{"compound": "Mo4SSe4Te3", "space_group": "P3m1", "method": "PBE+D3(BJ)", "calculated band gap [eV]": 0.0}
{"compound": "BiMn2ScO6", "space_group": "R3", "system": "(0001) in-plane biaxial strain of -1.6%", "method": "PBE", "remark": "doubtful: the gap is so narrow that the bands may be crossed or inverted", "calculated band gap [eV]": 0.1}
{"compound": "C", "system": "sheet, biaxial in-plane strain ε = +1.2%", "method": "HSE06", "calculated band gap [eV]": 0.0}
{"compound": "ScHg2Se3F", "space_group": "P-6m2", "method": "PBEsol", "calculated band gap [eV]": 0.0}
{"compound": "WHfTe4", "system": "sheet, +1.5% biaxial strain in its plane", "method": "PBE", "calculated band gap [eV]": 0.0}
{"compound": "Cd4Hg4S7Se", "space_group": "Pm", "system": "(001) in-plane biaxial strain of +1%", "method": "HSE06", "calculated band gap [eV]": 1.1}
{"compound": "Sc6CoTe2", "space_group": "P-62m", "system": "-0.5% uniaxial strain along [0001]", "method": "LDA", "calculated band gap [eV]": 0.0}
{"compound": "cubic ZnS", "system": "+0.8% uniaxial deformation along [001]", "observed": "unstrained ZnS (β, F-43m): band gap 3.6 eV (0 K)", "method": "PBE", "calculated band gap [eV]": 2.0}
{"compound": "SnPbSeTe", "space_group": "R3m", "method": "HSE06@PBE", "calculated band gap [eV]": 0.4}
{"compound": "RbAlHf2S5O", "space_group": "Amm2", "method": "RPBE", "calculated band gap [eV]": 1.1}
{"compound": "VZr2TaSi4", "space_group": "Pmmm", "method": "r²SCAN", "calculated band gap [eV]": 0.0}
{"compound": "rutile SnO2", "space_group": "P42/mnm", "system": "(001) in-plane biaxial strain of +1.5%", "observed": "unstrained SnO2 (rutile, P42/mnm): band gap 3.6 eV (single crystal)", "method": "PBE0", "calculated band gap [eV]": 2.9}
{"compound": "TaIrTe4", "space_group": "Pmn21", "method": "PBE+D3(BJ)", "calculated band gap [eV]": 0.0}
{"compound": "cubic InN", "observed": "band gap 0.61 eV (zincblende, direct)", "method": "HSE03", "calculated band gap [eV]": 0.2}
{"compound": "ScBiO2Te", "space_group": "I4mm", "system": "-3% biaxial strain in the (110) plane", "method": "TASK", "calculated band gap [eV]": 1.6}
{"compound": "AlP", "space_group": "R-3m", "observed": "AlP (zincblende, F-43m): band gap 2.4 eV (indirect)", "method": "HSE06@PBE", "calculated band gap [eV]": 1.3}
{"compound": "LaCr2BO6", "space_group": "R32", "method": "HSE06", "calculated band gap [eV]": 4.0}
{"compound": "Zn2SSe", "space_group": "F-43m", "method": "PBE+D3", "calculated band gap [eV]": 1.4}
{"compound": "Hf2ZrTiO8", "space_group": "Pmm2", "system": "+3% uniaxial strain along [100]", "method": "AM05", "calculated band gap [eV]": 2.0}
{"compound": "Cs2LiLaCl6", "space_group": "I4/mmm", "method": "rSCAN", "calculated band gap [eV]": 5.5}
{"compound": "Zr3Sn3N8", "space_group": "R-3m", "method": "HSE06@PBE", "calculated band gap [eV]": 2.8}
{"compound": "K2TaNbO6", "space_group": "Fm-3m", "observed": "KTa0.5Nb0.5O3 (alloy): band gap 3.6 eV", "method": "HSE06@PBE", "calculated band gap [eV]": 3.6}
{"compound": "Ga5As4Sb", "space_group": "R3m", "system": "(10-10) in-plane biaxial strain of -2%", "method": "vdW-DF-C09", "calculated band gap [eV]": 0.0}
{"compound": "calcite-type ScBO3", "space_group": "R-3c", "system": "on the lattice of InBO3", "method": "HSE06", "calculated band gap [eV]": 6.1}